{"formula": "bare CoSi2(111), ending in a Si-Co-Si trilayer", "case": "ordered monolayer of the phosphonic acid C4H11O3P (R-PO(OH)2 → RPO3H* + ½ H2, R = butyl), 4.1 molecules/nm², 2 per cell", "xc": "rev-vdW-DF2", "remark": "not checked against measurements", "work function of the uncoated surface [eV]": 5.32}